Task: estimate the DFT (r2SCAN) result for O at the site of a nitrogen dangling bond with two Ga neighbours and one Al neighbour, near a Si3N4–polar Al0.25Ga0.75N interface (1.1 Å into the Al0.25Ga0.75N from interface 2, the N face, (000-1), of Al0.25Ga0.75N against Si3N4) (remark: one site in one model; not checked against measurements).
Answer: passivation reaction energy (negative if exothermic) exchanging atoms with O2 molecules and N2 molecules (Fermi level at mid-gap of Al0.25Ga0.75N) -4.03 eV